Computed values

r2SCAN+rVV10 predicts that Al(NH3)2I3 (space group C2/m) has an effective mass of holes normal to the (100) plane of 1.0 mₑ, a hole mass along the b-axis of 1.6 mₑ and a hole effective mass along c of 38 mₑ. DFT-r2SCAN predicts that RbCuPdS5 (space group P21/m) has a valence-band hole effective mass at an angle of 17° to a of 0.88 mₑ, a hole effective mass at 17 degrees from the direction perpendicular to the ab plane of 1.1 mₑ and a hole mass along the b-axis of 4.8 mₑ. r2SCAN+rVV10 predicts that C18H17N3O2 (space group P-1) has a hole effective mass at 7 degrees from the direction perpendicular to the ab plane of 14 mₑ and a valence-band hole effective mass at an angle of 12° to a of 47 mₑ. r2SCAN+rVV10 gives CaCl2·H2O (space group Pnma) a hole mass along the a-axis of 1.1 mₑ, a hole mass along the b-axis of 3.9 mₑ and a hole effective mass along c of 5.1 mₑ. r2SCAN+rVV10 predicts that SmDyNBrCl2 (space group C2/m) has a hole mass along the b-axis of 0.74 mₑ. r2SCAN+rVV10 predicts that ordered TlOBr0.5Cl0.5 (space group Pmm2) has a hole mass along the a-axis of 1.0 mₑ, a hole mass along the b-axis of 2.1 mₑ and a hole effective mass along c of 26 mₑ. r2SCAN+U gives iron pyroborate (Fe2B2O5) (space group P1) a valence-band hole effective mass at an angle of 2° to a of 9.0 mₑ and a [01−1] hole mass of 44 mₑ. r2SCAN+rVV10 gives C9H14ClNO4 (space group P-1) a hole mass along the a-axis of 5.4 mₑ and a hole effective mass perpendicular to the ac plane of 8.0 mₑ. r2SCAN+U gives Sr4Fe4O11 (space group Pnnm) a hole effective mass along c of 0.85 mₑ, a hole mass along the a-axis of 1.5 mₑ and a hole mass along the b-axis of 1.8 mₑ. DFT-r2SCAN predicts that BaGeTeO6 (space group P-31c) has a hole effective mass mh* in the (001) plane of 4.4 mₑ and a hole effective mass along c of 5.5 mₑ. r2SCAN+rVV10 gives KLaAg2Sb2 (space group P-3m1) a hole effective mass mh* in the (001) plane of 0.12 mₑ and a hole effective mass along c of 2.7 mₑ. r2SCAN+U gives CoTiF6 (space group R-3) a hole effective mass mh* in the (001) plane of 46 mₑ and a hole effective mass along c of 27 mₑ. DFT-r2SCAN predicts that CsNaSnF6 (space group P312) has a hole effective mass mh* in the (001) plane of 18 mₑ and a hole effective mass along c of 7.2 mₑ. DFT-r2SCAN gives Cu2Sc2O5 (space group Pna21) a hole effective mass along c of 5.9 mₑ, a hole mass along the a-axis of 6.6 mₑ and a hole mass along the b-axis of 14 mₑ. DFT-r2SCAN gives Ca2Cu3O5 (space group Immm) a hole mass along the b-axis of 0.85 mₑ, a hole effective mass along c of 0.90 mₑ and a hole mass along the a-axis of 9.6 mₑ. DFT-r2SCAN gives RbYO2 (space group R-3m) a hole effective mass mh* in the (001) plane of 2.0 mₑ and a hole effective mass along c of 2.9 mₑ. r2SCAN+rVV10 gives vanadium pentoxide (V2O5) (space group C2/m) a hole effective mass at 14 degrees from the direction perpendicular to the ab plane of 0.96 mₑ, a valence-band hole effective mass at an angle of 14° to a of 7.6 mₑ and a hole mass along the b-axis of 34 mₑ. r2SCAN+U predicts that Li6Mn5O10 (space group Cm) has a hole effective mass along c of 5.6 mₑ. DFT-r2SCAN gives NaNp2F9 (space group Pnma) a hole mass along the a-axis of 9.2 mₑ and a hole effective mass along c of 19 mₑ. r2SCAN+U predicts that Ac2MoSbO8 (space group P-1) has a hole effective mass mh* at 4° to the [1−11] axis of 4.1 mₑ and a hole effective mass mh* at 8° to the [1−1−1] axis of 14 mₑ. r2SCAN+rVV10 predicts that HgBeTe2 (space group Pna21) has a hole mass along the a-axis of 0.54 mₑ, a hole mass along the b-axis of 0.59 mₑ and a hole effective mass along c of 1.0 mₑ. DFT-r2SCAN gives RbCON4H (space group P-1) a valence-band hole effective mass at an angle of 22° to a of 12 mₑ, an effective mass of holes at 14° to the c-axis of 12 mₑ and a hole effective mass mh* at 15° to the [11−1] axis of 22 mₑ. r2SCAN+rVV10 gives Cs3Tb3NpS8 (space group R-3m) a hole effective mass mh* in the (001) plane of 13 mₑ and a hole effective mass along c of 12 mₑ. r2SCAN+rVV10 predicts that LiRuCl6 (space group C2/m) has a hole effective mass mh* at 5° to the [101] axis of 0.95 mₑ and a hole effective mass mh* at 4° to the [10−1] axis of 1.1 mₑ.